First-principles data

[r2SCAN+rVV10, against HSE06's band edges] cubic MoSeBr (F-43m), interstitial H: donor ionization energy = 0.72 eV, energy of the defect's acceptor level (E_VBM = 0) = 1.00 eV, min(E_T − E_V, E_C − E_T) for the deepest defect level = 0.72 eV
[r2SCAN+rVV10, against HSE06's band edges] tetragonal CsCaSb (P4/nmm), interstitial H: donor ionization energy = 1.30 eV, acceptor level of interstitial hydrogen above the valence-band maximum = 1.07 eV, min(E_T − E_V, E_C − E_T) for the deepest defect level = 1.07 eV
[r2SCAN+rVV10, against HSE06's band edges] orthorhombic AgCu2I3 (Imm2), interstitial H: donor ionization energy = 2.06 eV, acceptor level of interstitial hydrogen above the valence-band maximum = 1.09 eV, min(E_T − E_V, E_C − E_T) for the deepest defect level = 1.09 eV
[r2SCAN+rVV10, against HSE06's band edges] LiZn2AlTe4 (Pnma), Sb on Te's site: donor ionization energy = 2.31 eV, energy of the defect's acceptor level (E_VBM = 0) = 1.05 eV, min(E_T − E_V, E_C − E_T) for the deepest defect level = 1.05 eV
[r2SCAN+rVV10, against HSE06's band edges] CsCuAu2S2 (P-31m), interstitial H: donor ionization energy = 1.64 eV, energy of the defect's acceptor level (E_VBM = 0) = 1.49 eV, min(E_T − E_V, E_C − E_T) for the deepest defect level = 1.05 eV